{"formula": "a-InGaZnO4", "case": "Zn atom (bonded to 5 O; 3.68 Å from the defect) at interstitial H (charge -1; as H on metal; nearest metals In at 1.9 Å, In at 2.2 Å, Ga at 2.6 Å, Ga at 2.6 Å and Zn at 2.8 Å)", "xc": "DFT (r2SCAN)", "remark": "such values missed their lab check; a learned potential made the glass; usually not the lowest form at this charge", "quadrupole coupling C_Q of ⁶⁷Zn [MHz]": 42.9, "field-gradient asymmetry η": 0.40}